Computed values

Formula & Symmetry & Functional & Remark & Mixing enthalpy with respect to P6̄2m ScAgSn and P6̄2m ScCdSn [meV atom⁻¹] \\
\hline
Sc3CdAg2Sn3 & Amm2 & GGA-PBE & doubtful: it includes the strain energy of another functional's geometry & -2.657 \\